Computed values

Experiment gives MgTi2O5 (Cmcm) a density of 3.66 g/cm³. r²SCAN predicts that karrooite (MgTi2O5) (space group Cmcm) has a density of 3.66 g/cm³, an energy above competing phases of -2 meV/atom and a cohesive energy of 6.44 eV/atom.

r²SCAN predicts that lithium antimonide (Li2Sb) (space group P-62c) has a net magnetic moment of 0.0 μB per atom.

r2SCAN+rVV10 gives Cs2Au (space group I4/mmm) a net magnetic moment of 0.0 μB per atom.

r²SCAN gives rubidium fluoride (Rb3F5) (space group P4/mmm) a density of 3.42 g/cm³, an energy above competing phases of 45 meV/atom and a cohesive energy of 3.03 eV/atom.

r2SCAN, of the electrons alone, at long wavelengths gives barium tantalum oxide (Ba2Ta2O7) (space group Cmcm) a birefringence of 0.120 and a refractive index of 2.085.

r²SCAN predicts that potassium copper tantalum sulfide (KCu2TaS4) (space group Ama2) has a volume of 24 Å³ per atom.

r²SCAN gives WGaAl4 (space group P6322) an energy of the cheapest swap of two unlike atoms of -0.06 eV.

PBEsol gives GaGeTe (space group R-3m) a volume of 28 Å³ per atom.

PBE0 predicts that CsTaB2O6 (space group Cm) has a calculated band gap of 5.8 eV.

r2SCAN+rVV10 predicts that intermetallic Li4Pb7 (space group Immm) has a calculated band gap of 0.0 eV.

r²SCAN predicts that SrCa2Rh (space group Cmcm) has a formation energy of -0.3 eV per atom.

r²SCAN gives rhombohedral double perovskite Ba2BiTaO6 a density of 8.00 g/cm³, an energy above competing phases of 8 meV/atom and a cohesive energy of 5.88 eV/atom.